Calculated properties

Hf<sub>7</sub>Ta in Im-3m by RPA@r²SCAN (remark: doubtful: the cell and its end members may not have kept one structure) → energy of mixing from Ta and Hf in the Im-3m structure 21.54 meV/atom